crystal; system; functional; remark; initial-state adsorption energy E_ad (negative for binding) [eV]; E_rxn (product minus isolated reactants) [eV]; reaction energy from separated reactants to product at the most favorable site found [eV]
amorphous SiO2 with 4.1 OH per nm²; "etch step (*O)2Si(OH)2 + H2O(g) → (*O)Si(OH)3 + *OH (H2O breaking the Si-O back bond; once the site has reacted with 1 H2O), at the Si that starts bonded to O at 1.61, O at 1.63, O at 1.63 and O at 1.63 Å, whose 1.63 Å bond breaks, 1.45 nm² cell"; HSE06-D3(BJ)//r2SCAN+rVV10; "not checked against measurements; one patch of a glass that a learned potential made; one site of one small amorphous model; the surface is metastable, as it has a lower form"; -0.72; -0.18; -0.34